Calculated properties

Q: What does r2SCAN give for Cs3KSi4As4Te4 (P-43m)?
A: The theoretical density is 2.89 g cm⁻³ and the cohesive energy (E_coh) is 3.14 eV per atom.

Task: estimate the r2SCAN result for TiVO3 (R-3).
Answer: theoretical density 4.74 g cm⁻³, E_hull (compound itself excluded from the hull) -29 meV/atom and cohesive energy (E_coh) 6.56 eV per atom

Task: estimate the r2SCAN result for RbLi6SbO6 (R-3m).
Answer: theoretical density 4.02 g cm⁻³, E_hull (compound itself excluded from the hull) -51 meV/atom and cohesive energy (E_coh) 4.14 eV per atom

Q: What does r2SCAN+rVV10 give for Rb8In27Sb19 (C2)?
A: The theoretical density is 5.43 g cm⁻³, the E_hull (compound itself excluded from the hull) is 13 meV/atom, the cohesive energy (E_coh) is 2.73 eV per atom and the Fermi-level density of states is 0.05 per eV per atom.

Task: estimate the r2SCAN result for IrPd2Ag (R-3m).
Answer: theoretical density 14.05 g cm⁻³, E_hull (compound itself excluded from the hull) 109 meV/atom, cohesive energy (E_coh) 4.48 eV per atom and Fermi-level density of states 0.96 per eV per atom

Task: estimate the r2SCAN result for Ba3SnS (R3c).
Answer: theoretical density 4.43 g cm⁻³, E_hull (compound itself excluded from the hull) 74 meV/atom and cohesive energy (E_coh) 3.82 eV per atom

Task: estimate the r2SCAN+rVV10 result for NaSbTeO6 (Pnn2).
Answer: theoretical density 5.45 g cm⁻³, E_hull (compound itself excluded from the hull) 66 meV/atom and cohesive energy (E_coh) 4.07 eV per atom

Q: What does r2SCAN give for Li2PdPt (P-6m2)?
A: The theoretical density is 9.60 g cm⁻³, the E_hull (compound itself excluded from the hull) is 2 meV/atom, the cohesive energy (E_coh) is 3.76 eV per atom and the Fermi-level density of states is 0.29 per eV per atom.

Q: What does r2SCAN give for BeCo2O4 (Imma)?
A: The theoretical density is 5.57 g cm⁻³, the E_hull (compound itself excluded from the hull) is 70 meV/atom and the cohesive energy (E_coh) is 5.25 eV per atom.

Q: What does r2SCAN+rVV10 give for alpha-manganese telluride (P6_3/mmc)?
A: The theoretical density is 6.31 g cm⁻³, the E_hull (compound itself excluded from the hull) is 12 meV/atom and the cohesive energy (E_coh) is 3.54 eV per atom.
Experiment gives it a density of 6 g/cm³ (hexagonal, 298 K) and a cohesive energy of 585 kJ/mol (heats of formation).

Q: What does r2SCAN give for Cs6Cu2Si2Te7Se (Pm)?
A: The theoretical density is 4.33 g cm⁻³, the E_hull (compound itself excluded from the hull) is 28 meV/atom and the cohesive energy (E_coh) is 3.04 eV per atom.

Task: estimate the r2SCAN result for ZnGa3As4 (I-42m).
Answer: theoretical density 5.28 g cm⁻³, E_hull (compound itself excluded from the hull) 50 meV/atom, cohesive energy (E_coh) 3.02 eV per atom and Fermi-level density of states 0.30 per eV per atom

Q: What does r2SCAN give for TcOs2Al3Ge2 (P4/mmm)?
A: The theoretical density is 10.53 g cm⁻³, the E_hull (compound itself excluded from the hull) is 2 meV/atom, the cohesive energy (E_coh) is 5.56 eV per atom and the Fermi-level density of states is 0.10 per eV per atom.

Q: What does r2SCAN give for CsSbO3 (Fd-3m)?
A: The theoretical density is 6.29 g cm⁻³, the E_hull (compound itself excluded from the hull) is 128 meV/atom and the cohesive energy (E_coh) is 3.90 eV per atom.

Q: What does r2SCAN give for Y4RhH12 (Im-3m)?
A: The theoretical density is 4.67 g cm⁻³, the cohesive energy (E_coh) is 3.41 eV per atom and the Fermi-level density of states is 0.232 per eV per atom.

Q: What does r2SCAN give for Li3MgHf12N16 (Amm2)?
A: The theoretical density is 11.23 g cm⁻³, the E_hull (compound itself excluded from the hull) is 1 meV/atom, the cohesive energy (E_coh) is 6.81 eV per atom and the Fermi-level density of states is 0.12 per eV per atom.

Task: estimate the r2SCAN result for GdAuO3 (Pbcm).
Answer: theoretical density 9.70 g cm⁻³, E_hull (compound itself excluded from the hull) -40 meV/atom and cohesive energy (E_coh) 5.23 eV per atom

Task: estimate the r2SCAN result for cubic hafnium molybdate (P2_13).
Answer: theoretical density 4.31 g cm⁻³, E_hull (compound itself excluded from the hull) -5 meV/atom and cohesive energy (E_coh) 6.22 eV per atom

Task: estimate the r2SCAN+rVV10 result for ZnN2O2F4 (C2/m).
Answer: theoretical density 3.20 g cm⁻³, E_hull (compound itself excluded from the hull) 3 meV/atom and cohesive energy (E_coh) 3.49 eV per atom

Q: What does r2SCAN+rVV10 give for arsenic trisulfide (As2S3) (P2_1)?
A: The theoretical density is 3.27 g cm⁻³, the E_hull (compound itself excluded from the hull) is 11 meV/atom and the cohesive energy (E_coh) is 3.23 eV per atom.
In experiments on As2S3 (orpiment, P21/c), the density is 3.4 g/cm³. In experiments on As2S3 (phase not stated), the cohesive energy is 3.32 eV per atom (heats of formation).

Task: estimate the r2SCAN result for MgAl4Ti5N10 (P3m1).
Answer: theoretical density 4.29 g cm⁻³, E_hull (compound itself excluded from the hull) 32 meV/atom, cohesive energy (E_coh) 6.09 eV per atom and Fermi-level density of states 0.22 per eV per atom

Q: What does r2SCAN+rVV10 give for MgCd4Ge2Te4Se3 (P3m1)?
A: The theoretical density is 5.52 g cm⁻³ and the cohesive energy (E_coh) is 2.93 eV per atom.

Q: What does r2SCAN+rVV10 give for magnesium cyanamide (MgCN2) (I-42d)?
A: The theoretical density is 3.52 g cm⁻³, the E_hull (compound itself excluded from the hull) is 538 meV/atom and the cohesive energy (E_coh) is 5.03 eV per atom.

Q: What does PBEsol give for Ra5ThAu2Hg2 (P4/mmm)?
A: The theoretical density is 9.54 g cm⁻³ and the Fermi-level density of states is 0.98 per eV per atom.

Q: What does r2SCAN give for SrGeO3 (Pm-3m)?
A: The theoretical density is 6.29 g cm⁻³, the E_hull (compound itself excluded from the hull) is 84 meV/atom and the cohesive energy (E_coh) is 5.28 eV per atom.
In experiments on SrGeO3 (triclinic, P-1), the density is 4.47 g/cm³ (direct density measurement).

Q: What does r2SCAN give for Fe2CoRh (Fm-3m)?
A: The theoretical density is 9.06 g cm⁻³, the E_hull (compound itself excluded from the hull) is 33 meV/atom, the cohesive energy (E_coh) is 5.07 eV per atom and the Fermi-level density of states is 0.63 per eV per atom.

Q: What does PBEsol give for LiPtGa (P-3m1)?
A: The theoretical density is 10.88 g cm⁻³, the E_hull (compound itself excluded from the hull) is -15 meV/atom and the Fermi-level density of states is 0.29 per eV per atom.

Task: estimate the r2SCAN result for YAu (Cmcm).
Answer: theoretical density 9.98 g cm⁻³, E_hull (compound itself excluded from the hull) -92 meV/atom, cohesive energy (E_coh) 4.73 eV per atom and Fermi-level density of states 0.71 per eV per atom

Q: What does r2SCAN give for G-praseodymium disilicate?
A: The theoretical density is 4.82 g cm⁻³ and the E_hull (compound itself excluded from the hull) is -36 meV/atom.
In the lab, it shows a density of 4.86 g/cm³ (type G (pseudo-orthorhombic, P21/n), powder, 293 K, pycnometer).

Q: What does r2SCAN give for SrTa4O8 (Cm)?
A: The theoretical density is 9.59 g cm⁻³, the E_hull (compound itself excluded from the hull) is 17 meV/atom, the cohesive energy (E_coh) is 7.27 eV per atom and the Fermi-level density of states is 0.12 per eV per atom.

Q: What does r2SCAN give for Hf3(BO3)4 (I-43d)?
A: The theoretical density is 5.85 g cm⁻³, the E_hull (compound itself excluded from the hull) is 221 meV/atom and the cohesive energy (E_coh) is 7.04 eV per atom.

Q: What does r2SCAN+U give for K2FeO3 (Pbcn)?
A: The theoretical density is 3.28 g cm⁻³ and the E_hull (compound itself excluded from the hull) is 13 meV/atom.